Calculated properties

With r2SCAN on r2SCAN+rVV10 geometries, we obtain for a C atom (bonded to 2 H, N and C; one of 4 alike) of intact adsorbed SiH2(NEt2)2 on ruthenium (0001) bearing a complete H adlayer in the fcc positions (0.63 nm⁻² coverage) (remark: at best metastable, as a reacted form is lower) a Bader atomic charge q(C) in the electronic ground state of 0.37 e, a Q_Bader of C (final state, incl. core-hole charge) of -0.75 e, a gain in QTAIM electron population of the adsorbate due to the core hole (exaggerates the charge transfer) of 0.47 and a difference between the highest and lowest initial-state C 1s shifts of like atoms of 0.27 eV.

With HISS, we obtain for H_i near the amorphous-Al2O3/β-Ga2O3(-201) heterointerface (0.2 Å into the β-Ga2O3 from interface 1, bonded to 1 O at charge +1, bonded to 3 Al at charge -1, Fermi level at the VBM of β-Ga2O3, against H2 molecules) (remark: one site in one model; not checked against measurements) a ΔHf (q = 0) of 2.84 eV and a ΔHf (q = -1) of 6.22 eV.

With harmonic transition-state theory on rev-vdW-DF2, we obtain for the reaction Rh(acac)(cod)* → Rh(acac)* + cod* on Rh(211) precovered with 5.6 Al per nm² (1.78 nm² cell, acac: acetylacetonate, cod: 1,5-cyclooctadiene) (remark: this method missed its lab check on clean surfaces' barriers; may be too fast, as any rise to the separated fragments isn't counted) a base-10 logarithm of the reactive sticking coefficient at 300 °C of 0.0.

With DFT-r2SCAN, we obtain for Mo at the coincidence interface of Ir(111) with N-terminated wurtzite AlN(000-1) (one solute atom per 0.77 nm², matched at 4:3 surface cells, rotated by 30°, AlN strained by 1% and 1%) (remark: this method missed its lab check; an idealized interface, with no sites tried inside the AlN; the fracture surfaces are metastable; includes a transfer of charge that parted faces wouldn't have) a Δ(2γ_int) per solute atom in the Rice-Wang model, solute on the AlN fracture surface (negative = embrittling) of -0.15 eV and a change in work of separation per unit area, solute on the AlN fracture surface of -0.03 J m-2.